First-principles data

With r2SCAN, we obtain for a (0001)-oriented surface of rhombohedral YCu₃Au₂ (R3m, No. 160) a γ_surf of 1.31 J/m2.
Calculations on a (112̄0)-oriented surface of rhombohedral Hf₂W₃Ru (R3̄m, No. 166) with r2SCAN yield a γ_surf of 3.06 J/m2.
Calculations on a (011)-oriented surface of monoclinic SrLa₂IrO₆ (P2₁/c, No. 14) with r2SCAN yield a γ_surf of 1.09 J/m2.
Calculations on a (011̄2)-oriented surface of rhombohedral MgPt₃ (R3̄m, No. 166) with r2SCAN yield a γ_surf of 1.24 J/m2.
With r2SCAN, we obtain for a (0001)-oriented surface of hexagonal ordered Hf₀.₅Zr₀.₅Ni₃ (P6₃/mmc, No. 194) (spin polarisation off) a γ_surf of 2.26 J/m2.
Calculations on a (110)-oriented surface of orthorhombic TaNi₂Ru (Cmcm, No. 63) with r2SCAN yield a γ_surf of 2.66 J/m2.
With r²SCAN+D4, we obtain for a (0001)-oriented surface of rhombohedral Sb₄Te (R3̄m, No. 166) a γ_surf of 0.17 J/m2.
With r2SCAN, we obtain for a (201̄)-oriented surface of monoclinic Pd₅Ge₂ (C2/c, No. 15) a γ_surf of 1.29 J/m2.
With r2SCAN, we obtain for a (0001)-oriented surface of trigonal Ba₅SrMg₂Si₄O₁₆ (P3m1, No. 156) a γ_surf of 0.89 J/m2.
Calculations on a (101)-oriented surface of monoclinic ordered As₂Se₁.₅S₁.₅ (Cm, No. 8) with r²SCAN+rVV10 yield a γ_surf of 0.24 J/m2.
With r2SCAN, we obtain for the (331) surface of Rh2FeGa (Fm-3m) a γ_surf of 2.06 J/m2.
With r2SCAN, we obtain for the (211) surface of TiIr7 (Fm-3m) a γ_surf of 3.04 J/m2.